Q³ α-cristobalite SiO2(101) surface (4.9 SiOH nm⁻²), band of the O-H stretch of weakly hydrogen-bonded OH bonded to Si (2 modes per cell) at the reacting site before the step O-H* + HfCp(NMe2)3 → O-Hf(C5H5)(NMe2)2* + HNMe2, 1.6 nm² cell
functional: r2SCAN+rVV10
remark: not checked against measurements
integrated IR absorption intensity per cell, polarised along the surface normal: 36 km/mol

otherwise H-passivated Si(001)-(2×1) surface, band of the rock of SiH3 bonded to Si (2 modes per cell) at the reacting site after the step Si2H6(g) → Si2H5* + H* (at the two atoms of one dimer (bare Si and bare Ge)), 2.4 nm² cell
functional: DFT (PBEsol)
remark: not checked against measurements; the product may have lower forms
integrated IR absorption intensity per cell, polarised along the surface normal: 7.2 km/mol